Q: What does transition-state theory on rev-vdW-DF2//r2SCAN+rVV10 (no better than guessing on published processes) give for the initial uptake of MoCl5 after the inhibitor bis(dimethylamino)dimethylsilane (100 Pa; a full layer wherever it stays) on bare TiN(100) against amorphous SiO<sub>2</sub> terminated by 4.1 OH per nm² (p<sub>precursor</sub> = 10 Pa) (remark: this method missed its lab check on sticking probabilities; first steps on ideal surfaces, not a film's selectivity; one patch of a glass that a learned potential made; the slab has a lower form; this approach missed its lab check on selectivity)?
A: The decades of uptake selectivity, TiN(100) over SiO<sub>2</sub>, at 250 °C is 9.2.